Formula, Space group, System, Functional, Quadrupolar coupling constant CQ of ¹¹⁵In [MHz], Spin-up minus spin-down electron count in the atom's Voronoi cell [electrons]
bixbyite indium sesquioxide, -, "fluorine interstitial adjacent to the fluorine interstitial, charge -1, spin 1/2, about C1 symmetry, nucleus: In with 6 O at 2.07 to 2.21 Å, 2.13 Å from the atom with the most spin", DD-PBE0 on HSE06 geometries, 178, -0.005
monoclinic IGZO, P2/m, "lithium dopant on a zinc site adjacent to a nitrogen dopant on an oxygen site, Ga and Zn ordered in rows, charge -1, spin 1/2, on the O site with 2 Ga and 2 Zn at a mean 2.03 Å, about Cs symmetry, nucleus: In with 6 O at 2.15 to 2.22 Å, 3.14 Å from the atom with the most spin", r2SCAN on HSE06 geometries, 144, -0.001